Relaxed structures from a DFT study of SiF4 adsorbed on Si(111), with one Cl on each top Si atom

They can include metastable forms and reference structures, such as a clean host or a free molecule. Learned potentials proposed many of the starting structures, and made any amorphous part.

A slab (Cl9F4H9Si55), relaxed in r2SCAN+rVV10 with the first 27 atoms held:
77
Lattice="11.531 0 0 -5.7655 9.9862 0 0 0 28" pbc="T T F"
H 1.921 1.11 5
H 5.765 1.11 5
H 9.609 1.11 5
H 0 4.439 5
H 3.843 4.439 5
H 7.687 4.439 5
H -1.922 7.767 5
H 1.921 7.767 5
H 5.765 7.767 5
Si 1.922 1.11 6.495
Si 5.766 1.11 6.495
Si 9.609 1.11 6.495
Si 0 4.438 6.495
Si 3.844 4.438 6.495
Si 7.687 4.438 6.495
Si -1.922 7.767 6.495
Si 1.922 7.767 6.495
Si 5.766 7.767 6.495
Si 0 0 7.28
Si 3.844 0 7.28
Si 7.687 0 7.28
Si -1.922 3.329 7.28
Si 1.922 3.329 7.28
Si 5.766 3.329 7.28
Si -3.844 6.657 7.28
Si 0 6.657 7.28
Si 3.844 6.657 7.28
Si 0.001 -0.001 9.629
Si 3.843 -0.001 9.629
Si 7.688 0 9.629
Si -1.921 3.329 9.629
Si 1.922 3.328 9.628
Si 5.766 3.328 9.629
Si -3.843 6.658 9.629
Si 0 6.657 9.628
Si 3.844 6.657 9.628
Si 0.001 2.218 10.415
Si 3.845 2.218 10.415
Si 7.688 2.219 10.415
Si -1.921 5.548 10.415
Si 1.923 5.547 10.414
Si 5.767 5.548 10.415
Si -3.843 8.876 10.419
Si 0 8.876 10.415
Si 3.845 8.876 10.415
Si 0.001 2.218 12.77
Si 3.844 2.217 12.769
Si 7.688 2.219 12.771
Si -1.922 5.548 12.77
Si 1.923 5.547 12.769
Si 5.767 5.548 12.77
Si -3.843 8.876 12.777
Si 0 8.876 12.77
Si 3.846 8.876 12.77
Si 1.923 1.11 13.545
Si 5.767 1.109 13.541
Si 9.611 1.109 13.541
Si 0.001 4.437 13.536
Si 3.846 4.437 13.536
Si 7.689 4.437 13.541
Si -1.919 7.766 13.545
Si 1.923 7.767 13.536
Si 5.766 7.766 13.545
Cl 1.924 1.121 15.606
Cl 5.767 1.108 15.603
Cl 9.612 1.108 15.603
Cl -0.001 4.436 15.599
Cl 3.849 4.435 15.598
Cl 7.689 4.438 15.603
Cl -1.909 7.76 15.607
Cl 1.924 7.769 15.599
Cl 5.757 7.76 15.606
F 1.926 4.067 18.31
F 0.659 6.282 18.315
F 3.211 6.272 18.312
Si 1.933 5.54 18.826
F 1.934 5.537 20.386

A slab (Cl9F4H9Si55), relaxed in r2SCAN+rVV10 with the first 27 atoms held:
77
Lattice="11.531 0 0 -5.7655 9.9862 0 0 0 28" pbc="T T F"
H 1.921 1.11 5
H 5.765 1.11 5
H 9.609 1.11 5
H 0 4.439 5
H 3.843 4.439 5
H 7.687 4.439 5
H -1.922 7.767 5
H 1.921 7.767 5
H 5.765 7.767 5
Si 1.922 1.11 6.495
Si 5.766 1.11 6.495
Si 9.609 1.11 6.495
Si 0 4.438 6.495
Si 3.844 4.438 6.495
Si 7.687 4.438 6.495
Si -1.922 7.767 6.495
Si 1.922 7.767 6.495
Si 5.766 7.767 6.495
Si 0 0 7.28
Si 3.844 0 7.28
Si 7.687 0 7.28
Si -1.922 3.329 7.28
Si 1.922 3.329 7.28
Si 5.766 3.329 7.28
Si -3.844 6.657 7.28
Si 0 6.657 7.28
Si 3.844 6.657 7.28
Si 0 0 9.629
Si 3.843 -0.001 9.629
Si 7.688 -0.001 9.629
Si -1.921 3.329 9.629
Si 1.921 3.329 9.629
Si 5.766 3.328 9.628
Si -3.843 6.658 9.629
Si 0 6.659 9.628
Si 3.844 6.658 9.629
Si 0.001 2.219 10.417
Si 3.844 2.218 10.414
Si 7.689 2.218 10.415
Si -1.92 5.548 10.414
Si 1.922 5.548 10.414
Si 5.766 5.547 10.414
Si -3.843 8.876 10.418
Si 0.001 8.877 10.417
Si 3.845 8.876 10.418
Si 0 2.219 12.773
Si 3.843 2.218 12.769
Si 7.688 2.218 12.77
Si -1.919 5.549 12.77
Si 1.921 5.549 12.769
Si 5.767 5.549 12.769
Si -3.844 8.877 12.775
Si 0.001 8.877 12.774
Si 3.845 8.877 12.775
Si 1.923 1.11 13.546
Si 5.766 1.111 13.543
Si 9.61 1.109 13.546
Si 0.001 4.438 13.543
Si 3.844 4.439 13.534
Si 7.69 4.438 13.536
Si -1.921 7.767 13.544
Si 1.923 7.767 13.544
Si 5.767 7.765 13.548
Cl 1.929 1.112 15.608
Cl 5.768 1.119 15.606
Cl 9.607 1.111 15.608
Cl 0.001 4.439 15.605
Cl 3.83 4.44 15.597
Cl 7.696 4.439 15.599
Cl 5.768 7.747 15.609
Cl -1.919 7.766 15.606
Cl 1.923 7.766 15.606
F 6.81 2.795 18.34
F 5.806 5.141 18.258
F 4.285 3.107 18.503
Si 5.671 3.716 18.877
F 5.785 3.819 20.429

A slab (Cl9F4H9Si55), relaxed in r2SCAN+rVV10 with the first 27 atoms held:
77
Lattice="11.531 0 0 -5.7655 9.9862 0 0 0 28" pbc="T T F"
H 1.921 1.11 5
H 5.765 1.11 5
H 9.609 1.11 5
H 0 4.439 5
H 3.843 4.439 5
H 7.687 4.439 5
H -1.922 7.767 5
H 1.921 7.767 5
H 5.765 7.767 5
Si 1.922 1.11 6.495
Si 5.766 1.11 6.495
Si 9.609 1.11 6.495
Si 0 4.438 6.495
Si 3.844 4.438 6.495
Si 7.687 4.438 6.495
Si -1.922 7.767 6.495
Si 1.922 7.767 6.495
Si 5.766 7.767 6.495
Si 0 0 7.28
Si 3.844 0 7.28
Si 7.687 0 7.28
Si -1.922 3.329 7.28
Si 1.922 3.329 7.28
Si 5.766 3.329 7.28
Si -3.844 6.657 7.28
Si 0 6.657 7.28
Si 3.844 6.657 7.28
Si -1.922 3.328 9.629
Si 1.922 3.327 9.629
Si 5.766 3.328 9.629
Si -3.843 6.659 9.628
Si 0.001 6.657 9.629
Si 3.844 6.657 9.629
Si -5.765 9.984 9.629
Si -1.921 9.984 9.629
Si 1.922 9.985 9.629
Si 0.001 2.217 10.415
Si 3.845 2.217 10.414
Si 7.688 2.218 10.416
Si -1.922 5.547 10.414
Si 1.923 5.546 10.414
Si 5.768 5.548 10.414
Si -3.843 8.876 10.419
Si 0.001 8.875 10.417
Si 3.844 8.875 10.417
Si 0.001 2.216 12.769
Si 3.845 2.215 12.769
Si 7.688 2.217 12.772
Si -1.922 5.548 12.769
Si 1.922 5.546 12.77
Si 5.768 5.547 12.768
Si -3.843 8.876 12.777
Si 0.002 8.874 12.774
Si 3.845 8.874 12.773
Si 1.923 1.11 13.546
Si 5.767 1.107 13.542
Si 9.61 1.107 13.542
Si -0.001 4.435 13.535
Si 3.847 4.435 13.533
Si 7.689 4.436 13.542
Si -1.92 7.765 13.546
Si 1.924 7.763 13.544
Si 5.767 7.765 13.545
Cl 1.924 1.129 15.607
Cl 5.768 1.106 15.605
Cl 9.612 1.106 15.604
Cl -0.005 4.436 15.597
Cl 3.862 4.435 15.596
Cl 7.691 4.438 15.603
Cl -1.915 7.762 15.607
Cl 1.923 7.751 15.608
Cl 5.762 7.761 15.607
F 1.882 3.685 18.24
F 0.85 6.017 18.346
F 3.378 5.733 18.518
Si 1.997 5.103 18.878
F 1.877 4.979 20.428
